* TaNbVN<sub>3</sub> (Pm), -1.2% biaxial strain in the (100) plane: r²SCAN volume 10 Å³ per atom